Simulation summary

rhombohedral Al$_{2}$Y$_{2}$Sc$_{3}$N$_{7}$ (space group R3m) / hybrid DFT (HSE06) / formation energy: -1.65 eV per atom
Be2Cd3SSe4 (space group Imm2) / PET-MAD-S 1.6+D3(BJ) (machine-learned potential) (remark: without LO-TO splitting) / highest phonon wavenumber at q = 0 (without LO–TO splitting): 513 cm^-1
rhombohedral Ni$_{3}$RuV$_{3}$Si$_{5}$ (space group R3m) / MACE-MPA-0 (machine-learned potential) / wavenumber of the lowest-lying optical phonon at the Brillouin zone centre (negative if imaginary): 47.26 cm^-1
trigonal Al$_{2}$Mg$_{2}$Se$_{5}$ (space group P$\bar{3}$m1), under 2 GPa pressure / HSE06+D3 / atomic volume: 22.0 Å^3/atom
rhombohedral Bi$_{3}$Mg$_{4}$K (space group R$\bar{3}$m) / MS2 / formation energy: -0.29 eV per atom
orthorhombic CuIrRuNb (space group Pmmm), ε$_{biax}$ = +1.2% in the (001) plane / WC / density of states N(E) averaged over approximately E$_{F}$ ± 0.2 eV: 0.916 states/eV per atom / Fermi velocity averaged over the Fermi surface: 2.899 10⁵ m/s
CsKMoOF5 (space group Imm2), +1% biaxial strain in the (010) plane / DFT (PBEsol) / largest on-site spin moment: 0.849 μ_B / strain energy: -0.189 meV/atom / average in-plane stress (σ$_{xx}$ + σ$_{yy}$)/2 (tensile > 0): 0.167 GPa
monoclinic Ba$_{2}$GeS$_{3}$ (space group C2/c) / BLYP / atomic volume: 32.0 Å^3/atom
NaFe2Sb2 (space group I4/mmm) / DFT (PBEsol) / C$_{44}$: 9.55 GPa / largest on-site spin moment: 2.058 μ_B
InGa4P4Sb (space group Imm2) / hybrid DFT (HSE06) / atomic volume: 22.8 Å^3/atom
orthorhombic Ni$_{3}$Co$_{3}$FeMn (space group Cccm), ε$_{biax}$ = -2% in the (001) plane / hybrid DFT (HSE06) / magnetization M: 1.85 μ_B/atom
wurtz-stannite GaCd$_{2}$AgS$_{4}$, ε$_{biax}$ = -1.5% in the (001) plane / PBEsol+D3(BJ) / directionally averaged hole effective mass (harmonic mean): 0.417 m_e